{"compound": "Na₂CuVSe₄ (sodium copper vanadium selenide)", "space_group": "No. 5", "method": "r²SCAN+rVV10", "calculated bandgap [eV]": 1.00}
{"compound": "Ba2InAs2F", "space_group": "P212121", "method": "r²SCAN+rVV10", "heat of formation [eV/atom]": -1.89}
{"compound": "BeB12N2", "space_group": "R-3m", "method": "HSE06", "calculated bandgap [eV]": 3.80}
{"compound": "Be₂GeCN₄", "space_group": "No. 82", "method": "r2SCAN", "calculated smallest direct gap [eV]": 3.98}
{"compound": "La₄Ir₉B₂ (lanthanum iridium boride)", "space_group": "No. 164", "system": "(101̄1) slab", "method": "r²SCAN+rVV10", "surface energy γ [J/m^2]": 2.13}
{"compound": "Ga₈Sb₃Se₈", "space_group": "No. 147", "method": "r²SCAN+D4", "calculated bandgap [eV]": 0.80}
{"compound": "NaLi11Cu6Sn5Ge", "space_group": "P3m1", "method": "a learned potential, on slabs that it relaxed and DFT didn't", "mean surface energy γ of the equilibrium morphology (slabs relaxed by ML force field, not by DFT) [J/m^2]": 0.69, "fractional contribution of the dominant facet family to the Wulff surface area, using MLFF-relaxed rather than DFT-relaxed slabs [%]": 48, "equilibrium crystal shape (ECS) flatness (slabs relaxed by ML potential, not DFT)": 1.56, "elongation of the equilibrium crystal shape from slabs relaxed with a machine-learned potential rather than DFT": 1, "sphericity of the equilibrium crystal shape from slabs relaxed with a machine-learning potential rather than DFT": 0.84}
{"compound": "NdFeSi (neodymium iron silicide)", "space_group": "No. 129", "method": "r²SCAN+rVV10", "ρ [g/cc]": 6.50, "energy relative to competing phases [meV/atom]": 73, "density of states at the Fermi level [per eV per atom]": 0.68}
{"compound": "Mg30SiTe32", "space_group": "Cm", "method": "r²SCAN+rVV10", "magnetization M [μ_B/atom]": 0.00}
{"compound": "Al₁₂Sr₈SbO₂₄I", "space_group": "No. 215", "system": "(221) slab", "method": "r2SCAN", "remark": "perhaps lowered by a distortion", "surface energy γ [J/m^2]": 1.25}
{"compound": "InSnNb₂S₄ (indium tin niobium sulfide)", "space_group": "No. 164", "system": "(0001) slab", "method": "r²SCAN+rVV10", "surface energy γ [J/m^2]": 0.23}
{"compound": "Tl₂Ti₅O₁₁ (thallium titanium oxide)", "space_group": "No. 12", "method": "r²SCAN+U+rVV10", "ρ [g/cc]": 5.99, "energy relative to competing phases [meV/atom]": 19}
{"compound": "RaWS₄ (radium tungsten sulfide)", "space_group": "No. 125", "method": "r2SCAN", "heat of formation [eV/atom]": -1.21}
{"compound": "Na₃OI", "space_group": "No. 221", "system": "Hᵢ defect", "method": "the study of a defect in DD-RSH-CAM (with r²SCAN's lattice and size correction)", "Hi donor transition level below the CBM, calculated with DD-RSH-CAM [eV]": 0.57, "DD-RSH-CAM acceptor transition level of the defect relative to the valence band maximum [eV]": 4.67, "DD-RSH-CAM depth of the defect's deepest level from the nearer band edge [eV]": 0.57, "E_f(H_i⁺) at the VBM (DD-RSH-CAM, relative to H₂ gas) [eV]": -3.32}
{"compound": "V₂Te (vanadium telluride)", "space_group": "No. 59", "method": "r2SCAN", "calculated bandgap [eV]": 0.00}
{"compound": "HfSn₃F₁₂ (hafnium tin fluoride)", "space_group": "No. 2", "method": "HSE06", "calculated smallest direct gap [eV]": 5.37, "calculated band gap with SOC [eV]": 5.23}